compound	symmetry	system	functional	remark	result
amorphous Al2O3 with a surface fluorine density of 7.2 nm⁻²	-	surface Al atom (bonded to 2 F and 3 O; 1.5 Å below the surface's top heavy atom)	r²SCAN ΔSCF on r²SCAN+rVV10 geometries	its lab check passed, but had no case like this; one small patch, and a learned potential made the glass; the surface is metastable, as it has a lower form	Al 2p3/2 chemical shift referenced to the substrate's own Al 2p3/2 line -0.10 eV; Al 2p3/2 initial-state shift vs. the substrate line -0.58 eV; Al 2p3/2 core-level shift from the substrate line (final-state part only) 0.48 eV
dissociation of adsorbed AlH3(N(CH3)3) into adsorbed AlH3 and adsorbed N(CH3)3 on Al/Ni-terminated NiAl(110)	-	-	optB88-vdW//rev-vdW-DF2	this method puts whole depositions too far uphill	reaction energy for separately adsorbed reactants and products 0.16 eV
H(ads) on Ru(10-15) precovered with C5H5 at 2.4 groups/nm²	-	slab cell with a surface area of 1.69 nm²	RPBE//rev-vdW-DF2	the same calculation in rev-vdW-DF2 missed its lab check on clean surfaces; the search may have missed a lower arrangement of the layer; the clean surface's cell may differ in width	change in adsorption energy relative to the clean surface (positive = weaker binding) 0.13 eV
gaseous ReCl	-	-	PBE0-D3(BJ)	a ground state's spin is unsure	total dipole moment 2.43 D; orbital energy of the HOMO -5.49 eV; computed frontier orbital energy gap 2.19 eV; zero-point energy (ZPE) 2.5 kJ/mol; standard absolute molar entropy, 298 K 264 J/(mol K); harmonic wavenumber of the strongest infrared band 424 cm^-1
the gas-phase dissociative ionization e⁻ + Hf(EtCp)(NMe2) → Hf(NMe2) + EtCp⁺ + 2 e⁻	-	-	PBE0-D3(BJ)//ωB97X-D3(BJ)	not checked against measurements; a ground state's spin is unsure	thermodynamic threshold (T = 0 K) 11.93 eV
isolated Cu adatom on Ta(110) under 1.5% biaxial tensile strain	-	-	transition-state theory on r²SCAN+rVV10	not checked against measurements	adatom hop rate per path along the easy diffusion direction at 25 °C 2.8e+06 s⁻¹; adatom hop rate per path along the easy diffusion direction at 100 °C 3.8e+07 s⁻¹; adatom hop rate per path along the easy diffusion direction at 250 °C 7.2e+08 s⁻¹; adatom hop rate per path along the easy diffusion direction at 400 °C 3.7e+09 s⁻¹
gallium phosphide (GaP)	F-43m, No. 216	coherent (111) twin boundary, rotational twin, 3% compressive strain normal to the plane, including the work against the corresponding constant stress	PBEsol on r²SCAN geometries	not checked against measurements	planar fault energy 25.9 mJ/m²
β-Si3N4 (0001) facet functionalized with NH2 at 6.0/nm² and NH at 6.0/nm²	-	O atom (in CO; bonded to C; accepting an H bond from N) of reacted CO (turned into CH2NO (with NH2 from the slab, on Si)), surface concentration Γ = 0.67 nm⁻²	r²SCAN on r²SCAN+rVV10 geometries	other products may be lower; less sure, as electrons probably drifted into a level that the hole pulls down	Bader charge on O in the core-hole state, including the charge of the hole -0.70 e; adsorbate Bader electron gain in the core-hole state (overstates charge transfer) 0.47